Calculated properties

Task: estimate the r2SCAN result for Ru on Ni's site in Ni2Si in Pnma (the lowest of the inequivalent sites).
Answer: Bader charge on Ru -0.60 e, Ru magnetic moment 0 Bohr magnetons, trace of the relaxation volume tensor 4.2 Å3, d_min(Ru-Si) 2.37 angstrom and d_min(Ru-Ni) 2.60 angstrom

Task: estimate the r2SCAN result for interstitially incorporated Ru in amorphous SnO₂ (charge +4, mean over cells) (remark: a learned potential made the glass; charge or spin leaves the guest in some cells; an electronic state is unsure; a saddle is unconfirmed).
Answer: Bader charge of Ru at the migration saddle point 1.87 e, total spin magnetic moment at the top of the migration barrier 3 Bohr magnetons, nearest-neighbor distance of Ru at the transition state of migration 1.73 angstrom and strain energy of the amorphous host at the migration saddle point 12.76 eV

Task: estimate the r2SCAN on r2SCAN+rVV10 geometries result for a surface Ru atom (bonded to 9 Ru, and to Cl of the adsorbate; 1.2 Å below the adsorbate-free surface's top heavy atom) beside intact adsorbed GeCl4 on Ru(0001)-p(2×2)-O (θ = 1/4, hcp sites) (coverage 0.99 per nm²) (remark: at best metastable, as a reacted form is lower).
Answer: ground-state Bader charge of Ru 0.06 e and Q_Bader of Ru (final state, incl. core-hole charge) -0.23 e